DFT results

Compound	Case	Theory	Remark	Peak restoring force F_max on NH [eV/Å]	Outward normal displacement Δz of NH at the force maximum [angstrom]	Outgoing polar angle θ_out of NH at the point of escape [deg]	E∥ of NH as it clears the surface [eV]	Rovibrational kinetic energy of NH as it clears the surface [eV]	Kinetic energy of the substrate when the NH group clears the surface [eV]
rearranged amorphous Si₃N₄ with NH₂ and NH groups	recoil ejection of NH from the surface, COM kick to NH along the outward normal, E_recoil = 10.53 eV, 2 N-Si bonds to slab, group's N at depth 2.12 Å from topmost atom, A_cell = 1.16 nm², T = 0 K, one run	r2SCAN molecular dynamics	a learned potential made the glass	5.78	0.8	32	0.32	0.05	1.00